Simulation summary

compound & space group & theory & calculated band gap E_g [eV] \\
\hline
RuCu3Al3 & R3m & r2SCAN+rVV10 & 0.0 \\